First-principles data

1. SnSiC2 [P6_3mc, hexagonal], +4.5% shear strain between [1-100] and [0001]: DFT (PBEsol) (remark: doubtful) mean electron mass 0.31 m_e